Calculated properties

With optB86b-vdW, we obtain for a 4-layer stack of InSe in AbbA CaaC AccA CbbC stacking (stacking sequence read from the bottom up, capital letters denote anions) (remark: not checked against measurements; sensitive to the choice of valence shells) a binding energy per interface between layers of 18.72 meV/Å².
Calculations on a 4-layer stack of H-MoTe2 in AbA CaC AbA BaB stacking (stacking sequence read from the bottom up, capital letters denote anions) with optB86b-vdW (remark: not checked against measurements; sensitive to the choice of valence shells) yield a binding energy per interface between layers of 25.29 meV/Å².